DFT results

Task: estimate the r2SCAN molecular dynamics result for the N knock-on in Si3N4 (β-Si3N4 structure, on a threefold axis, bonded to 3 Si, 182-atom cell at 0 K, kicked about 3° off the line of one of its bonds, towards that neighbour, 3° from pointing at a bonded neighbour, 87° from the c axis, on a line that passes 0.1 Å from the Si atom 1.7 Å ahead, one trajectory after a recoil of 56.3 eV).
Answer: final N_int + N_off-site + N_antisite 7, number of same-species replacements 0.00 and final distance of the primary recoil atom from its original lattice site 3.3 Å